First-principles data

At the DFT-PBEsol level, a (001) superlattice of perovskite SrTiO3 and BaTiO3 (3 and 1 cation planes in turn, stress-free, space group Pc, pseudocubic axes a ≤ b, single domain at 0 K and fixed strain) (remark: the same calculation in r2SCAN+rVV10 missed its lab check; a very soft mode makes the permittivity uncertain normal to the layers; functionals disagree over twofold along one direction; the cell is polar, so this may be a frozen ferroelectric's response; omits the quantum motion that keeps real SrTiO3 non-polar) shows a minimum principal static relative permittivity of 97.8, a second-largest eigenvalue of the total (electronic + ionic) dielectric tensor of 201 and a maximum principal static relative permittivity of 221.
At the DFT (LDA) level, rutile-structured TiO2 with 2 scandium substituted for titanium and 1 missing oxygen atom per 16 formula units (most stable configuration found, fully relaxed cell, P1 symmetry, parent rutile axes a ≤ b, monodomain response at 0 K and fixed strain) (remark: the same calculation in r2SCAN+rVV10 missed its lab check; the rutile cell can't hold a distortion that may lower it; a very soft mode makes the permittivity uncertain along one axis; the cell is polar, so this may be a frozen ferroelectric's response; undoped rutile TiO2 comes out much too soft) shows a minimum principal static relative permittivity of 49.1, a second-largest eigenvalue of the total (electronic + ionic) dielectric tensor of 87.9 and a maximum principal static relative permittivity of 427.
At the DFT (LDA) level, a (001)-oriented TiO2/SnO2 superlattice in the rutile structure (7 and 1 cation planes in turn, stress-free, space group Pmna, the ideal rutile cell's axes a ≤ b, single domain at 0 K and fixed strain) (remark: the same calculation in r2SCAN+rVV10 missed its lab check; undoped rutile TiO2 comes out much too soft) shows a minimum principal static relative permittivity of 194, a second-largest eigenvalue of the total (electronic + ionic) dielectric tensor of 197 and a maximum principal static relative permittivity of 248.
According to r2SCAN+rVV10 with PBEsol's Born charges and ε∞, Ruddlesden-Popper Ca3Hf2O7 ((001) film at -2% biaxial strain, space group Cmc21, the ideal Ruddlesden-Popper cell's axes a ≤ b, single domain at 0 K and fixed strain) (remark: not checked against measurements) has a minimum principal static relative permittivity of 20.5, a second-largest eigenvalue of the total (electronic + ionic) dielectric tensor of 21.3 and a maximum principal static relative permittivity of 22.2.